Within r2SCAN meta-GGA, trigonal calcium hexafluoroplatinate in P-31c is found to have a hole mass (in the ab plane) of 20 m_e and a hole mass (along c) of 3.2 m_e.